Sc2IrO6 in P42/mnm
functional: r²SCAN
crystal density: 5.98 g cm⁻³
atomization energy per atom: 6.00 eV atom⁻¹

trigonal NiCuAl in P-3m1, no. 164
functional: r²SCAN
crystal density: 7.04 g cm⁻³
E_compound − E_competing phases: 71 meV/atom
atomization energy per atom: 4.43 eV atom⁻¹
electronic DOS g(E_F): 0.39 per eV per atom

monoclinic K5Ni2O6 in Cm, no. 8
functional: r²SCAN
crystal density: 2.51 g cm⁻³
E_compound − E_competing phases: 81 meV/atom
atomization energy per atom: 3.61 eV atom⁻¹

orthorhombic LiSr2Be2N3 in Immm, no. 71
functional: r2SCAN+rVV10
crystal density: 3.45 g cm⁻³
E_compound − E_competing phases: 98 meV/atom
atomization energy per atom: 4.40 eV atom⁻¹

orthorhombic Cs4SnF6 in Imm2, no. 44
functional: rVV10
crystal density: 4.47 g cm⁻³

triclinic Na3Fe2O5 in P1, no. 1
functional: r²SCAN
crystal density: 3.40 g cm⁻³
atomization energy per atom: 4.33 eV atom⁻¹

hexagonal NpGa2 in P6/mmm, no. 191
functional: r²SCAN
crystal density: 9.59 g cm⁻³
E_compound − E_competing phases: -72 meV/atom
atomization energy per atom: 3.89 eV atom⁻¹
electronic DOS g(E_F): 0.43 per eV per atom

cubic K3TaS4 in I-43m, no. 217
functional: r²SCAN
crystal density: 3.04 g cm⁻³
E_compound − E_competing phases: 34 meV/atom
atomization energy per atom: 4.25 eV atom⁻¹

beta-diboron trioxide in Cmc2_1, no. 36
functional: r2SCAN+rVV10
crystal density: 3.13 g cm⁻³
E_compound − E_competing phases: -1607 meV/atom
atomization energy per atom: 6.81 eV atom⁻¹
observed: density = 3.11 g/cm³ (B2O3-II); B2O3 (hexagonal, P3121): cohesive energy = 6.4718 eV per atom (0 K)

LiIO4 in P2/c
functional: rev-vdW-DF2
crystal density: 4.83 g cm⁻³
E_compound − E_competing phases: 121 meV/atom

SrIr4B4 in P42/n
functional: PBE
crystal density: 12.58 g cm⁻³
E_compound − E_competing phases: -20 meV/atom
atomization energy per atom: 6.68 eV atom⁻¹
electronic DOS g(E_F): 0.55 per eV per atom

CsSmMnSe3 in Cmcm
functional: r2SCAN+rVV10
crystal density: 5.10 g cm⁻³
E_compound − E_competing phases: -3 meV/atom

monoclinic KCo3Se6 in Cm, no. 8
functional: r²SCAN
crystal density: 4.69 g cm⁻³
atomization energy per atom: 3.52 eV atom⁻¹
electronic DOS g(E_F): 0.477 per eV per atom

orthorhombic MoBeB in Cmcm, no. 63
functional: r²SCAN
crystal density: 6.31 g cm⁻³
E_compound − E_competing phases: 185 meV/atom
atomization energy per atom: 5.43 eV atom⁻¹
electronic DOS g(E_F): 0.42 per eV per atom

Fe2O3 in C2/m
functional: r2SCAN+U
crystal density: 4.78 g cm⁻³
observed: Fe2O3 (hematite, R-3c): density = 5.2 g/cm³ (298 K)

Mg(SO3F)2·2H2O in P-1
functional: r2SCAN+rVV10
crystal density: 2.36 g cm⁻³
E_compound − E_competing phases: 24 meV/atom
atomization energy per atom: 4.14 eV atom⁻¹

orthorhombic ordered Ba0.5Sr0.5I2 in Pmc2_1, no. 26
functional: r2SCAN+rVV10
crystal density: 5.06 g cm⁻³
E_compound − E_competing phases: 12 meV/atom
atomization energy per atom: 3.67 eV atom⁻¹

monoclinic La4IrBr5 in C2/m, no. 12
functional: r2SCAN+rVV10
crystal density: 5.62 g cm⁻³
E_compound − E_competing phases: 33 meV/atom
atomization energy per atom: 4.98 eV atom⁻¹
electronic DOS g(E_F): 0.35 per eV per atom

CsPdF3 in Pm-3m
functional: PBE
crystal density: 5.68 g cm⁻³
E_compound − E_competing phases: 86 meV/atom
atomization energy per atom: 3.43 eV atom⁻¹

hexagonal CaNi2Zn3 in P6/mmm, no. 191
functional: r²SCAN
crystal density: 6.36 g cm⁻³
E_compound − E_competing phases: -50 meV/atom
atomization energy per atom: 2.94 eV atom⁻¹
electronic DOS g(E_F): 0.50 per eV per atom

orthorhombic SnIF in Pnma, no. 62
functional: r2SCAN+rVV10
crystal density: 5.13 g cm⁻³
E_compound − E_competing phases: 52 meV/atom
atomization energy per atom: 3.37 eV atom⁻¹

rhombohedral LiPtF6 in R-3, no. 148
functional: r²SCAN
crystal density: 5.46 g cm⁻³
E_compound − E_competing phases: -24 meV/atom
atomization energy per atom: 3.45 eV atom⁻¹
electronic DOS g(E_F): 0.54 per eV per atom

CaAuAs in I41md
functional: r²SCAN
crystal density: 7.51 g cm⁻³
E_compound − E_competing phases: 84 meV/atom
atomization energy per atom: 3.70 eV atom⁻¹
electronic DOS g(E_F): 0.27 per eV per atom

brannerite-type zinc metavanadate
functional: r2SCAN+U
crystal density: 4.37 g cm⁻³
E_compound − E_competing phases: 1 meV/atom
observed: ZnV2O6 (C2): density = 4.35 g/cm³